Computed values

gaseous Fe(Me-amd), name: (N,N'-dimethylacetamidinato)iron by ωB97M-V//ωB97X-D3(BJ) (remark: not checked against measurements; a ground state's spin is unsure) -> adiabatic IE 5.74 eV
gaseous Mo(CO)4(NH3), name: amminetetracarbonylmolybdenum by ωB97M-V//ωB97X-D3(BJ) (remark: not checked against measurements; far from the other functionals) -> adiabatic IE 7.04 eV
gaseous TiCl3(NEt2), name: trichloro(diethylamido)titanium by ωB97M-V//ωB97X-D3(BJ) (remark: not checked against measurements; the ion is at best metastable) -> adiabatic IE 8.56 eV
gaseous Nb(NtBu)H2, name: (tert-butylimido)dihydridoniobium by PBE0-D3(BJ)//ωB97X-D3(BJ) (remark: not checked against measurements; a ground state's spin is unsure) -> ionization energy (adiabatic, cation rearranged) 6.83 eV
gaseous Ga(iPr), name: isopropylgallium by ωB97M-V//ωB97X-D3(BJ) (remark: not checked against measurements) -> adiabatic IE 7.04 eV
gaseous MoCp(CO)3, name: tricarbonyl(cyclopentadienyl)molybdenum by ωB97M-V//ωB97X-D3(BJ) -> adiabatic IE 7.14 eV
gaseous MnOCl, name: chlorooxomanganese by CCSD(T)//ωB97X-D3(BJ) (remark: not checked against measurements; a ground state's spin is unsure) -> ionization energy (adiabatic, cation rearranged) 9.97 eV
gaseous WO(OMe), name: methoxooxotungsten by r2SCAN-D4//ωB97X-D3(BJ) (remark: not checked against measurements; a ground state's spin is unsure) -> adiabatic IE 7.62 eV, EA_adiab 1.07 eV, negative-ion vertical detachment energy 1.16 eV
gaseous CH2Br2, name: dibromomethane by B2GP-PLYP-D3(BJ)//ωB97X-D3(BJ) (remark: not checked against measurements) -> ionization energy (adiabatic, cation rearranged) 10.04 eV, adiabatic electron affinity EA_ad (anion fragments into a weakly bound complex) 0.88 eV, negative-ion vertical detachment energy (ion made up of loosely held fragments) 3.61 eV
gaseous FeF3, name: iron trifluoride by B2GP-PLYP-D3(BJ)//ωB97X-D3(BJ) (remark: not checked against measurements) -> adiabatic IE 13.21 eV, EA_vert 3.16 eV, EA_adiab 3.50 eV, negative-ion vertical detachment energy 3.93 eV
gaseous Zr(NH2)(NMe2), name: amido(dimethylamido)zirconium by ωB97M-V//ωB97X-D3(BJ) (remark: not checked against measurements; a ground state's spin is unsure; spin-contaminated) -> adiabatic IE 5.67 eV, EA_vert 0.30 eV, EA_adiab 0.45 eV
gaseous RuO3, name: ruthenium trioxide by ωB97M-V//ωB97X-D3(BJ) (remark: not checked against measurements; the double hybrid and the other functionals disagree) -> adiabatic IE 11.12 eV
gaseous CF2Br, name: bromodifluoromethyl radical by CCSD(T)//ωB97X-D3(BJ) -> adiabatic IE 8.36 eV
gaseous Sn(NEtMe)2, name: bis(ethylmethylamido)tin by B2GP-PLYP-D3(BJ)//ωB97X-D3(BJ) (remark: not checked against measurements) -> adiabatic IE 6.96 eV, EA_vert 0.02 eV, EA_adiab 0.39 eV, negative-ion vertical detachment energy 0.65 eV
gaseous HfF3(SMe2), name: (dimethyl sulfide)trifluorohafnium by ωB97M-V//ωB97X-D3(BJ) (remark: not checked against measurements) -> adiabatic IE 5.63 eV
gaseous Fe(CO)(NO), name: carbonyl(nitrosyl)iron by CCSD(T)//ωB97X-D3(BJ) (remark: not checked against measurements; a ground state's spin is unsure) -> adiabatic IE 7.20 eV
gaseous Pt(CO)(PH3), name: carbonyl(phosphine)platinum by ωB97M-V//ωB97X-D3(BJ) (remark: not checked against measurements) -> adiabatic IE 7.72 eV
gaseous TiCl2(NH2), name: amidodichlorotitanium by CCSD(T)//ωB97X-D3(BJ) (remark: not checked against measurements) -> adiabatic IE 8.00 eV, EA_vert 0.78 eV, EA_adiab 1.16 eV, negative-ion vertical detachment energy 1.76 eV
gaseous CH3C≡CH, name: propyne by r2SCAN-D4//ωB97X-D3(BJ) -> adiabatic IE 9.87 eV
gaseous ScCl2(NCMe), name: (acetonitrile)dichloroscandium by ωB97M-V//ωB97X-D3(BJ) (remark: not checked against measurements) -> adiabatic IE 6.02 eV
gaseous isoprene, name: 2-methyl-1,3-butadiene by r2SCAN-D4//ωB97X-D3(BJ) -> adiabatic IE 8.37 eV
gaseous Pd(acac), name: (acetylacetonato)palladium by ωB97M-V//ωB97X-D3(BJ) (remark: not checked against measurements) -> adiabatic IE 7.66 eV, EA_vert 0.42 eV, EA_adiab 0.83 eV, negative-ion vertical detachment energy 1.38 eV
gaseous GaHFCl, name: chlorofluorohydridogallium by PBE0-D3(BJ)//ωB97X-D3(BJ) (remark: not checked against measurements) -> adiabatic IE 11.41 eV, EA_adiab 1.17 eV, negative-ion vertical detachment energy 2.36 eV
gaseous GaCl(NMe2)2, name: chlorobis(dimethylamido)gallium by PBE0-D3(BJ)//ωB97X-D3(BJ) (remark: not checked against measurements) -> adiabatic IE 7.63 eV, EA_adiab 0.65 eV, negative-ion vertical detachment energy 1.89 eV